According to r²SCAN+U, the cerium iron oxide Ce4FeO10 in P2/c, no. 13 has a magnetic moment of 0.00 μB per atom.

At the r²SCAN+rVV10 level, the gold chloride Au2Cl13 in P-1, no. 2 shows a net spin moment (with spin-orbit coupling) of 0.96 μB per formula unit.

At the r²SCAN+rVV10 level, the potassium erbium yttrium telluride K2ErYTe4 in P2/m, no. 10 shows a hole mass (along a) of 0.37 m_e, a hole mass (along b) of 0.37 m_e and a hole mass (normal to the ab plane) of 2.3 m_e.

At the r²SCAN+rVV10 level, the thallium dysprosium indium iodide Tl2DyInI6 in R3, no. 146 shows an electrons per atom (filled shells, Tl 6s) of 2.0, a band centre from the valence band top (filled shells, Tl 6s) of -4.49 eV, an electrons per atom (filled shells, Tl 6p) of 0.9, an electrons per atom (filled shells, Dy 5d) of 1.8, an electrons per atom (filled shells, In 5s) of 1.9 and a band centre from the valence band top (filled shells, In 5s) of -2.72 eV.

At the DFT-r2SCAN level, AsLa2Ni4Sb3 in P-4m2, no. 115 shows an interband ε2 (3 eV) of 10 and an interband ε2 (5 eV) of 8.0.

According to r²SCAN shifted to the HSE06 gap, H4N2Sr in I41/amd, no. 141 has an onset of direct absorption at 1 per μm of 3.93 eV, a calculated onset above band gap of 0.17 eV, an onset of direct absorption at 10 per μm of 6.10 eV, a direct absorption at 589 nm of 0.00 per μm and an efficiency of an ideal solar cell 0.5 μm thick by direct absorption of 0.1 %.

According to DFT-r2SCAN, CoFeRhSe4 in P4122 has a Neel temperature of 189 K, a mean field temperature of 250 K, a Curie Weiss temperature of -232 K, a magnon bandwidth of 37 meV, a fastest magnon speed of 19 km/s and a slowest magnon speed of 15 km/s.

At the r²SCAN+rVV10 level, HgAl2Te3S in P1 shows an electron density of states mass of 0.30 m_e, an effective density of conduction states at 300 K of 4.2e+18 per cm³, a distance to the next conduction band of 1.16 eV, a hole mass of 0.94 m_e, a hole density of states mass of 2.5 m_e and an effective density of valence states at 300 K of 9.8e+19 per cm³.